DFT results

HISS predicts that the (110) surface of LaScGa2 (Fm-3m) (5.0 Å film) has a density of states within about 0.2 eV of the Fermi energy of 0.955 states/eV per atom.
r2SCAN meta-GGA predicts that a neutral native O interstitial (Oᵢ) in Al2 O9 Sn1 Sr3 (P3̄m1) (supercell size: 45 atoms, reference: pure elements) has a formation enthalpy of 1.90 eV.
r²SCAN+rVV10 gives Ti substituting for Bi (Ti_Bi) in a sheet of Bi1 F1 Se2 Sr1 (sublattice concentration 1/4) (remark: doubtful) a WF of 4.42 eV.
PBEsol+DMFT predicts that a neutral Ga vacancy in Fe3Ga (Pm-3n) (32-atom cell) has a largest long-lived d-shell local moment in the paramagnetic state of 1.847 μB and a largest instantaneous d-electron local moment of 2.404 μB.
DFT (PBEsol) gives the (001) surface of HfNi4P2 (P42/mnm) (5.3 Å film) a density of states within about 0.2 eV of the Fermi energy of 0.892 states/eV per atom.
DFT (PBEsol) predicts that the (010) surface of CoNi (Pnma) (7.9 Å film) has a WF of 5.18 eV.
DFT-LDA gives the Cl2 Cs2 F4 Ti1(010) surface (C2/m) (slab thickness = 13.7 Å) an electron affinity of 4.19 eV.
r2SCAN meta-GGA predicts that N4 Ta1 Ti4 V3 (I4mm) has a density of states within about 0.4 eV of the Fermi energy of 0.488 states/eV per atom.
r2SCAN meta-GGA gives the Ir1 Ti3(010) surface (Immm) (slab thickness = 8.8 Å) a calculated band-gap energy of 0.00 eV. As measured, bulk Ir1 Ti3 (A15, Pm-3n) has a band gap of 0 eV (a metal, no gap).
r²SCAN+SOC predicts that the Au5 Hf1(010) surface (Cmmm) (slab thickness = 12.0 Å) has a density of states within about 0.2 eV of the Fermi energy of 0.495 states/eV per atom.
SevenNet-l3i5 (machine-learned potential) predicts that Al2 As5 Ga8 N4 P1 (Pm) has a compression modulus of 83 GPa.
r2SCAN meta-GGA predicts that Nb2S5 (C2/c) has a CBM effective mass of 0.26 m_0.